Simulation summary

CCSD(T) with measured sublimation enthalpies and rev-vdW-DF2's formation energy of the solid run on WOCl₄(g) + 10 SiH₃Cl(g) = WSi₂(s) + 7 SiCl₂(g) + SiO(g) + 15 H₂(g) finished: reaction enthalpy at 298 K = 7.61 eV
ωB97M-V with measured sublimation enthalpies run on reaction 2 MoOCl4(g) + 3 H2(g) → Mo(s) + MoO2Cl2(g) + 6 HCl(g) (remark: this method missed its lab check) finished: reaction enthalpy at 298 K = -1.35 eV
ωB97M(2) with measured sublimation enthalpies run on reaction Rh(C2H4)2(acac)(g) + 7/2 N2H4(g) → Rh(s) + 7 HCN(g) + 2 CO(g) + 11 H2(g), acac: acetylacetonate (remark: the same calculation in ωB97M-V missed its lab check) finished: reaction enthalpy at 298 K = 6.92 eV
CCSD(T) with measured sublimation enthalpies run on the reaction RuF5(g) + 5/2 H2O(g) → Ru(s) + 5/4 O2(g) + 5 HF(g) finished: reaction enthalpy at 298 K = 0.16 eV
ωB97M-V with measured sublimation enthalpies run on reaction Ni(Me-amd)2(g) + 7/2 CH3OH(g) → Ni(s) + 7/2 CO(g) + 2 N2(g) + 8 CH4(g), Me-amd: N,N'-dimethylacetamidinate (remark: this method missed its lab check) finished: reaction enthalpy at 298 K = -4.27 eV
ωB97M-V with measured sublimation enthalpies run on reaction Pt(MeCp)(CH3)3(g) + 9 (CH3)2NNH2(g) → Pt(s) + 9 CH3NCH2(g) + 9 HCN(g) + 17 H2(g) (remark: this method missed its lab check) finished: reaction enthalpy at 298 K = 11.65 eV